Calculations on Li6OTe2 (P-3m1) with r²SCAN+D3(BJ)-ATM yield a conduction-band effective mass of 0.62 mₑ.

With DFT (PBEsol), we obtain for CaV2O6 (calcium metavanadate) (C2/m) a mean electronic dielectric constant ε∞ of 3.821 and a directionally averaged long-wavelength refractive index of 1.955.

With DFT (r2SCAN), we obtain for O6ScSr2Ta (I4/m) a volume of 13 A^3/atom.

With MS2, we obtain for GePb2Sn2 (R-3m) a ΔEf of 0.2 eV atom⁻¹.